r2SCAN gives Y2VAsO8 [I-4m2] a Hill shear modulus of 56.38 GPa, a VRH Young's modulus of 149.2 GPa, a second-order elastic constant C11 of 252.5 GPa, a second-order elastic constant C12 of 46.08 GPa, a second-order elastic constant C13 of 92.07 GPa and a second-order elastic constant C33 of 325.4 GPa.